Simulation summary

1,3-dimethylimidazol-2-ylidene adsorbed on Si(100)-(2×1), with one OH and one H on each dimer, and every OH on the same side of the row, molecular adsorbate, areal density 0.85 nm⁻²; r2SCAN+rVV10 (remark: at best metastable, as a reacted form is lower in r2SCAN+rVV10); deformation energy of the surface 0.32 eV; deformation energy of the adsorbate 0.03 eV; E_int between the deformed adsorbate and surface -1.35 eV; nonlocal correlation contribution to the adsorption energy (dispersion) -0.24 eV
butanal adsorbed on amorphous SiO2 with 2.1 OSiMe3 and 2.1 OH per nm², molecular adsorbate, areal density 0.69 nm⁻²; r2SCAN+rVV10 (remark: one small patch, and a learned potential made the glass; the surface is metastable, as it has a lower form; at best metastable, as a reacted form is lower in r2SCAN+rVV10); deformation energy of the surface 0.24 eV; deformation energy of the adsorbate 0.04 eV; E_int between the deformed adsorbate and surface -1.00 eV; nonlocal correlation contribution to the adsorption energy (dispersion) -0.41 eV
SiCl₂ on clean RuAl(110), molecular adsorbate, areal density 1.00 nm⁻²; r2SCAN+rVV10 (remark: at best metastable, as a reacted form is lower in r2SCAN+rVV10); deformation energy of the surface 0.11 eV; deformation energy of the adsorbate 0.01 eV; E_int between the deformed adsorbate and surface -3.81 eV; nonlocal correlation contribution to the adsorption energy (dispersion) -0.34 eV; adsorption-induced change in zero-point energy 0.04 eV; highest-frequency harmonic mode of the adsorbate 515 1/cm
trimethylindium on a clean tantalum (110) surface, molecular adsorbate, areal density 0.81 nm⁻²; r2SCAN+rVV10 (remark: at best metastable, as a reacted form is lower in r2SCAN+rVV10); deformation energy of the surface 0.75 eV; deformation energy of the adsorbate 2.96 eV; E_int between the deformed adsorbate and surface -6.26 eV; nonlocal correlation contribution to the adsorption energy (dispersion) -0.53 eV
CF₂ precursor or reactant on a fluorinated monoclinic HfO₂(1̄11) surface with 18.3 fluorine atoms per nm², molecular adsorbate, areal density 0.76 nm⁻²; r2SCAN+rVV10 (remark: the surface is metastable, as it has a lower form); deformation energy of the surface 0.36 eV; deformation energy of the adsorbate 0.06 eV; E_int between the deformed adsorbate and surface -1.45 eV; nonlocal correlation contribution to the adsorption energy (dispersion) -0.24 eV; adsorption-induced change in zero-point energy 0.09 eV; highest-frequency harmonic mode of the adsorbate 1327 1/cm
aniline adsorbed on bare Cu2O(111), coverage 0.81 per nm², intact; r2SCAN+rVV10; deformation energy of the surface 0.40 eV; deformation energy of the adsorbate 0.07 eV; E_int between the deformed adsorbate and surface -2.28 eV; nonlocal correlation contribution to the adsorption energy (dispersion) -0.47 eV
ZnEt2 adsorbed on Ru(0001), with a full layer of H in fcc hollows, coverage 0.63 per nm², intact; r2SCAN+rVV10; deformation energy of the surface 0.00 eV; deformation energy of the adsorbate 0.02 eV; E_int between the deformed adsorbate and surface -0.65 eV; nonlocal correlation contribution to the adsorption energy (dispersion) -0.46 eV
CHF₃ on clean anatase TiO₂(101), molecular adsorbate, areal density 0.86 nm⁻²; r2SCAN+rVV10; deformation energy of the surface 0.05 eV; deformation energy of the adsorbate 0.05 eV; E_int between the deformed adsorbate and surface -0.62 eV; nonlocal correlation contribution to the adsorption energy (dispersion) -0.19 eV; adsorption-induced change in zero-point energy 0.02 eV; highest-frequency harmonic mode of the adsorbate 3161 1/cm
atomic O adsorbed on amorphous Si3N4 with 4.3 F and 4.3 NH per nm², 0.86 adsorbates per nm²; r2SCAN+rVV10 (remark: one small patch, and a learned potential made the glass; the surface is metastable, as it has a lower form; a bond of the surface opens); deformation energy of the surface 3.09 eV; E_int between the deformed adsorbate and surface -8.69 eV; nonlocal correlation contribution to the adsorption energy (dispersion) -0.06 eV; adsorption-induced change in zero-point energy 0.12 eV; highest-frequency harmonic mode of the adsorbate 1095 1/cm
In(acac)3/Cu(111) (bare surface), molecular adsorbate, areal density 0.67 nm⁻²; r2SCAN+rVV10 (remark: partly dissociated, with a bond stretched by over 18%; at best metastable, as a reacted form is lower in r2SCAN+rVV10); deformation energy of the surface 0.30 eV; deformation energy of the adsorbate 3.89 eV; E_int between the deformed adsorbate and surface -6.51 eV; nonlocal correlation contribution to the adsorption energy (dispersion) -1.54 eV
GaMe3 adsorbed on Ge(100)-(2×1), with one Cl on each dimer atom, coverage 0.78 per nm², intact; r2SCAN+rVV10 (remark: at best metastable, as a reacted form is lower in r2SCAN+rVV10); deformation energy of the surface 0.01 eV; deformation energy of the adsorbate 0.01 eV; E_int between the deformed adsorbate and surface -0.39 eV; nonlocal correlation contribution to the adsorption energy (dispersion) -0.24 eV
NO(ads) on a-InGaZnO₄, OH site density 6.9 /nm², molecular adsorbate, areal density 0.86 nm⁻²; r2SCAN+rVV10 (remark: one small patch, and a learned potential made the glass; the surface is metastable, as it has a lower form); deformation energy of the surface 0.03 eV; deformation energy of the adsorbate 0.00 eV; E_int between the deformed adsorbate and surface -0.46 eV; nonlocal correlation contribution to the adsorption energy (dispersion) -0.20 eV; adsorption-induced change in zero-point energy 0.03 eV; highest-frequency harmonic mode of the adsorbate 1859 1/cm
HF on a TiN(111) slab whose next N layer is fully exchanged for O, molecular adsorbate, areal density 1.08 nm⁻²; r2SCAN+rVV10 (remark: an idealized termination); deformation energy of the surface 0.02 eV; deformation energy of the adsorbate 0.01 eV; E_int between the deformed adsorbate and surface -0.25 eV; nonlocal correlation contribution to the adsorption energy (dispersion) -0.06 eV; adsorption-induced change in zero-point energy 0.06 eV; highest-frequency harmonic mode of the adsorbate 3779 1/cm
PH3 adsorbed on bare bixbyite Y2O3(111), coverage 0.52 per nm², intact; r2SCAN+rVV10; deformation energy of the surface 0.03 eV; deformation energy of the adsorbate 0.03 eV; E_int between the deformed adsorbate and surface -0.71 eV; nonlocal correlation contribution to the adsorption energy (dispersion) -0.15 eV; adsorption-induced change in zero-point energy 0.06 eV; highest-frequency harmonic mode of the adsorbate 2469 1/cm
ZrCl4 adsorbed on bare Ti(0001), coverage 0.84 per nm², intact; r2SCAN+rVV10 (remark: partly dissociated, with a bond stretched by over 18%; may include a change of the slab's magnetic state; the slab's magnetism is unchecked; the slab's magnetism is probably much exaggerated; at best metastable, as a reacted form is lower in r2SCAN+rVV10); deformation energy of the surface 1.04 eV; deformation energy of the adsorbate 4.60 eV; E_int between the deformed adsorbate and surface -10.48 eV; nonlocal correlation contribution to the adsorption energy (dispersion) -0.68 eV; adsorption-induced change in zero-point energy 0.01 eV; highest-frequency harmonic mode of the adsorbate 309 1/cm
C₂H₂ adsorbed on the hydroxylated α-Al₂O₃ (0001) surface (15.3 bridging OH nm⁻²), molecular adsorbate, areal density 0.73 nm⁻²; r2SCAN+rVV10; deformation energy of the surface 0.02 eV; deformation energy of the adsorbate 0.01 eV; E_int between the deformed adsorbate and surface -0.38 eV; nonlocal correlation contribution to the adsorption energy (dispersion) -0.12 eV; adsorption-induced change in zero-point energy 0.03 eV; highest-frequency harmonic mode of the adsorbate 3474 1/cm
SiH₂Cl₂ on the bare (111) surface of bixbyite In₂O₃, molecular adsorbate, areal density 0.56 nm⁻²; r2SCAN+rVV10 (remark: at best metastable, as a reacted form is lower in r2SCAN+rVV10); deformation energy of the surface 0.35 eV; deformation energy of the adsorbate 1.39 eV; E_int between the deformed adsorbate and surface -2.73 eV; nonlocal correlation contribution to the adsorption energy (dispersion) -0.30 eV; adsorption-induced change in zero-point energy 0.01 eV; highest-frequency harmonic mode of the adsorbate 2232 1/cm
H₂ on an otherwise clean W(110) surface, molecular adsorbate, areal density 0.88 nm⁻²; r2SCAN+rVV10 (remark: partly dissociated, with a bond stretched by over 18%; at best metastable, as a reacted form is lower in r2SCAN+rVV10); deformation energy of the surface 0.05 eV; deformation energy of the adsorbate 0.32 eV; E_int between the deformed adsorbate and surface -0.94 eV; nonlocal correlation contribution to the adsorption energy (dispersion) -0.07 eV; adsorption-induced change in zero-point energy 0.08 eV; highest-frequency harmonic mode of the adsorbate 2310 1/cm
adsorbed TiF₄ on the Si₀.₅Ge₀.₅(100)-2×1 surface with singly H-terminated dimers (one H per dimer atom), molecular adsorbate, areal density 0.82 nm⁻²; r2SCAN+rVV10 (remark: one random arrangement of the alloy); deformation energy of the surface 0.02 eV; deformation energy of the adsorbate 0.04 eV; E_int between the deformed adsorbate and surface -0.44 eV; nonlocal correlation contribution to the adsorption energy (dispersion) -0.22 eV; adsorption-induced change in zero-point energy 0.01 eV; highest-frequency harmonic mode of the adsorbate 782 1/cm
CH₄ on fluorinated β-Ga₂O₃(010) (2.9 terminal F and 8.7 bridging F per nm²), molecular adsorbate, areal density 0.73 nm⁻²; r2SCAN+rVV10 (remark: the surface is metastable, as it has a lower form); deformation energy of the surface 0.05 eV; deformation energy of the adsorbate 0.02 eV; E_int between the deformed adsorbate and surface -0.35 eV; nonlocal correlation contribution to the adsorption energy (dispersion) -0.15 eV; adsorption-induced change in zero-point energy 0.04 eV; highest-frequency harmonic mode of the adsorbate 3168 1/cm
atomic H adsorbed on GaN(0001), with H on three in four of the top Ga atoms, 0.95 adsorbates per nm²; r2SCAN+rVV10 (remark: the slab has an unscreened polarization field; at best metastable, as a reacted form is lower in r2SCAN+rVV10; a bond of the surface opens); deformation energy of the surface 2.55 eV; E_int between the deformed adsorbate and surface -3.59 eV; nonlocal correlation contribution to the adsorption energy (dispersion) 0.01 eV; adsorption-induced change in zero-point energy 0.32 eV; highest-frequency harmonic mode of the adsorbate 3265 1/cm
NH₂ on hydroxylated h-La₂O₃(0001) (10.0 OH/nm²), molecular adsorbate, areal density 0.83 nm⁻²; r2SCAN+rVV10 (remark: one of several forms of this termination; the surface is metastable, as it has a lower form); deformation energy of the surface 0.23 eV; deformation energy of the adsorbate 0.00 eV; E_int between the deformed adsorbate and surface -0.88 eV; nonlocal correlation contribution to the adsorption energy (dispersion) -0.16 eV; adsorption-induced change in zero-point energy 0.12 eV; highest-frequency harmonic mode of the adsorbate 3418 1/cm
Co(CO)₃(NO) on an otherwise clean Ir(111) surface, molecular adsorbate, areal density 0.98 nm⁻²; r2SCAN+rVV10 (remark: at best metastable, as a reacted form is lower in r2SCAN+rVV10); deformation energy of the surface 0.75 eV; deformation energy of the adsorbate 2.94 eV; E_int between the deformed adsorbate and surface -7.38 eV; nonlocal correlation contribution to the adsorption energy (dispersion) -0.73 eV
SiMe3(NHSiMe3) adsorbed on bare Rh(111), molecular adsorbate, areal density 1.01 nm⁻²; r2SCAN+rVV10 (remark: at best metastable, as a reacted form is lower in r2SCAN+rVV10); deformation energy of the surface 0.03 eV; deformation energy of the adsorbate 0.16 eV; E_int between the deformed adsorbate and surface -1.29 eV; nonlocal correlation contribution to the adsorption energy (dispersion) -0.78 eV